PBEsol gives ordered Mg0.5Zn0.5S in P4/mmm an enthalpy of formation of -1.02 eV atom⁻¹.
PBE predicts that W2MoO9 in Cmmm (+1% uniaxial strain along [100]) (remark: doubtful: the gap is so narrow that the bands may be inverted) has a hole conductivity effective mass (directional harmonic mean) of 1.935 mₑ.
LDA gives NbMoN2 in P-3m1 (at 5 GPa) a relative volume change of -1.315 %.
PBE0@PBE gives ordered Zr0.75Hf0.25O2 in I-42m a calculated VBM–CBM gap of 6.87 eV.
PBEsol predicts that IrNi3Ge2Si2 in Pm has a length of lattice vector a of 5.333 Å, a length of lattice vector b of 3.370 Å, a unit cell dimension c of 5.839 Å, a ρ of 9.017 g/cm^3, an average nearest-neighbor distance ⟨d_NN⟩ of 2.333 Å and a conventional-cell β of 90.14 deg.
vdW-DF-cx gives W2TiVS8 in Pmm2 a cell volume per atom of 17.7 Å^3/atom.
PBE predicts that Pb2ZrSnO6 in Pmm2 has a m_e* of 0.45 mₑ.
PBEsol predicts that LiCdH2 in P4/mmm has an electronic DOS in a window of about ±0.2 eV centered on the Fermi energy of 0.174 states/eV per atom and a ⟨v_F⟩ of 9.069 10⁵ m/s.
r²SCAN predicts that NaMgAlSe3 in C2/c has a ρ of 3.517 g/cm^3, an average nearest-neighbor distance ⟨d_NN⟩ of 2.465 Å, a length of lattice vector a of 7.132 Å, a length of lattice vector b of 13.08 Å, a unit cell dimension c of 7.199 Å and a conventional-cell β of 118.9 deg.
PBEsol predicts that ordered Zr0.5Ti0.5Si0.5Ge0.5 in Pm (+1.5% biaxial strain in the (001) plane) has a maximum first-shell Zr–neighbour separation r_max of 2.906 Å and a lattice strain perpendicular to the (001) planes of -1.288 %.
MACE-MPA-0 (machine-learned potential) gives LiLaSn2O6 in P4/mmm a cell volume per atom of 13.5 Å^3/atom.
PBE predicts that YGaN2 in P3m1 (-2.4% biaxial strain in the (0001) plane) has a direction-averaged optical dielectric constant of 7.071.
PBEsol gives lutetium orthoaluminate (LuAlO3) in R3c (+1.6% biaxial strain in the (0001) plane, other dimensions held) a lowest q = 0 optical phonon frequency ν_opt (minus sign if imaginary) of 102.2 cm^-1, a direction-averaged optical dielectric constant of 4.187, a long-wavelength refractive index n_∞ averaged over polarisation directions of 2.046 and an extraordinary minus ordinary refractive index of -0.047. Experimentally, unstrained LuAlO3 (Pnma) has a refractive index of 1.94 (298 K, Ce-activated).
PET-OMAD-S (machine-learned potential) predicts that Ga5Sb4Bi in I-4m2 has an enthalpy of formation of -0.09 eV atom⁻¹.
PBE gives NaLiTa2O6 in R3 an elastic stiffness c13 of 62.66 GPa, an elastic stiffness c33 of 221.0 GPa, an elastic stiffness c44 of 64.60 GPa, a ν_H of 0.226, a speed of sound (longitudinal, polycrystalline) of 5.401 km s⁻¹ and a polycrystalline shear wave velocity of 3.215 km s⁻¹.
MACE-MPA-0 (machine-learned potential) predicts that Al3Ta3N8 in Pm (+0.75% biaxial strain in the (001) plane) has an energy relative to the unstrained structure of 0.844 meV atom⁻¹ and a direction-averaged in-plane stress σ_ip (positive for tension) of 1.293 GPa.
r2SCAN+rVV10+SOC predicts that InTe in P63/mmc has an elastic stiffness c13 of 9.62 GPa, an elastic stiffness c33 of 30.07 GPa, an elastic stiffness c44 of 8.43 GPa and a ν_H of 0.257.
r2SCAN+D3(BJ) predicts that a 2D form of germanium(II) iodide (GeI2) has an E_vac − E_VBM of 6.05 eV.
LDA predicts that BiSbSeTe2 in R3m (+2.4% uniaxial strain along [0001]) has a cell volume per atom of 30.7 Å^3/atom.
PBE gives LiSbO2 in Pmma (+3% biaxial strain in the (001) plane, other dimensions held) an average nearest-neighbor distance ⟨d_NN⟩ of 2.021 Å, a minimum first-shell coordination distance d_min of Sb of 2.102 Å and a maximum first-shell Sb–neighbour separation r_max of 2.265 Å.
PBEsol gives PdPtGe in Amm2 (+3.6% shear strain between [010] and [001]) an electronic DOS in a window of about ±0.2 eV centered on the Fermi energy of 0.235 states/eV per atom, an energy relative to the unstrained structure of 2.133 meV atom⁻¹ and a τ of 1.339 GPa.
PBEsol+D3(BJ) gives fluorite-type Al2Cu a lowest q = 0 optical phonon frequency ν_opt (minus sign if imaginary) of 281.5 cm^-1.
RPBE predicts that antifluorite dilithium telluride has a hole conductivity effective mass (directional harmonic mean) of 0.495 mₑ.
PBEsol predicts that Sc2Ni2SnSe in R3m (on the lattice of Sc2Ni2SnTe) has an average nearest-neighbor distance ⟨d_NN⟩ of 2.585 Å and an average Se-site bond length (4 nearest neighbors) of 2.611 Å.